Simulation summary

Formula & Symmetry & Theory & Result & experimental value \\
\hline
Zr$_{4}$Co$_{2}$As$_{5}$ & P$\bar{3}$m1 & r²SCAN & D$_{calc}$ 6.91 g/cc; energy above the convex hull of competing phases 105 meV per atom; atomization energy per atom 5.14 eV/atom; density of states at the Fermi energy 0.46 per eV per atom & - \\
Li$_{2}$PtSn & F$\bar{4}$3m & r2SCAN+rVV10 & D$_{calc}$ 8.78 g/cc; energy above the convex hull of competing phases -59 meV per atom; atomization energy per atom 3.88 eV/atom; density of states at the Fermi energy 0.32 per eV per atom & - \\
Cs$_{5}$La$_{12}$Ga$_{18}$Ge$_{10}$ & Pmm2 & r2SCAN+rVV10 & D$_{calc}$ 5.39 g/cc; energy above the convex hull of competing phases 60 meV per atom; atomization energy per atom 4.02 eV/atom; density of states at the Fermi energy 0.35 per eV per atom & - \\
Na$_{3}$Mg$_{2}$TaO$_{6}$ & C2/m & r²SCAN & D$_{calc}$ 5.00 g/cc; energy above the convex hull of competing phases 7 meV per atom; atomization energy per atom 5.30 eV/atom & - \\
Mg$_{2}$InO$_{2}$(BO$_{3}$) & Pbam & r2SCAN+rVV10 & D$_{calc}$ 4.58 g/cc; energy above the convex hull of competing phases 4 meV per atom; atomization energy per atom 5.62 eV/atom & - \\
Ti$_{3}$TaIr$_{2}$O & Fd$\bar{3}$m & r²SCAN & D$_{calc}$ 11.88 g/cc; energy above the convex hull of competing phases 44 meV per atom; atomization energy per atom 6.93 eV/atom; density of states at the Fermi energy 0.23 per eV per atom & - \\
BiAlO3 & Pmc21 & r²SCAN & D$_{calc}$ 8.06 g/cc; energy above the convex hull of competing phases 59 meV per atom; atomization energy per atom 5.14 eV/atom & BiAlO3 (perovskite, R3c): density 8.201 g/cm³ (from unit-cell volume) \\
Tb$_{8}$CrTe$_{13}$Cl & Cmc2$_{1}$ & r²SCAN & D$_{calc}$ 7.55 g/cc; energy above the convex hull of competing phases 31 meV per atom; density of states at the Fermi energy 0.03 per eV per atom & - \\